Simulation summary

With PBEsol, we obtain for Ga₇PSb₆ (space group I4̄m2, tetragonal) a G_Hill of 31.91 GPa, a polycrystalline Young's modulus (Hill) of 80.07 GPa, a single-crystal elastic constant C11 of 100.9 GPa, a single-crystal elastic constant C12 of 23.84 GPa, a single-crystal elastic constant C13 of 39.08 GPa and a single-crystal elastic constant C33 of 83.87 GPa.

Calculations on Pt₃LuB (space group P4mm, tetragonal) with r2SCAN+D3(BJ)-ATM yield a mean atomic volume of 15 Å³/atom.

With SevenNet-0 (machine-learned potential), we obtain for ScLuO₄ (space group Cm, monoclinic) a mean atomic volume of 12 Å³/atom.

With evGW@r2SCAN, we obtain for La₂MgGeO₆ (space group R3̄, rhombohedral) a computed smallest valence-to-conduction band gap at the same k-point of 8.539 eV.

With PBEsol, we obtain for HfTi₃ (space group Amm2, orthorhombic) (remark: doubtful: it relaxed to a cell whose proportions differ from the given one's by over 8%) a density of states within about 0.2 eV of the Fermi energy of 1.078 states/eV per atom, a Fermi velocity averaged over the Fermi surface of 2.519 10⁵ m/s, a direction-averaged Drude plasma frequency of 3.564 eV, a ħω_p,ab of 3.767 eV, a ħω_p,c of 3.118 eV and a ρ_0λ averaged over transport directions of 13.35 10⁻¹⁶ Ω m².

With r2SCAN+D3(BJ), we obtain for PbLu₂Br₂ (space group R3̄m, rhombohedral) (remark: without LO-TO splitting) a highest optical phonon frequency at Γ of 156 cm^-1.

Calculations on ZnNa₂O₂ (space group I4/mmm, tetragonal) with SevenNet-0 (machine-learned potential) (remark: without LO-TO splitting) yield a highest optical phonon frequency at Γ of 683 cm^-1.

Calculations on Sc₄GaInN₆ (space group Cm, monoclinic) with r²SCAN yield a density of 4.661 g/cm3, an avg. NN distance r_NN of 2.072 angstrom, a lattice constant a of 11.20 angstrom, a b-axis lattice constant of 3.615 angstrom, a cell parameter along the c axis of 7.898 angstrom and a β (conventional cell) of 91.80 °.